Q: What does r²SCAN give for Y2Ni3Ge (space group R-3m)?
A: The field gradient Vzz (Y) is 0.68 ×10²¹ V/m², the field gradient's asymmetry (Y) is 0.00, the field gradient Vzz (Ni) is -1.39 ×10²¹ V/m², the field gradient's asymmetry (Ni) is 0.87, the quadrupole coupling size (Ni) is 5.46 MHz and the highest NQR line (Ni) is 3.05 MHz.